Simulation summary

crystal & symmetry & case & functional & remark & ΔE relative to the Cm ordered structure (58% unlike pairs) [meV per atom] \\
\hline
monoclinic ordered Mg₀.₅Zn₀.₅Te & #8 & Cm-ordered, unlike-pair fraction 54% & DFT-PBEsol & doubtful: it includes the strain energy of another functional's geometry & 4.296 \\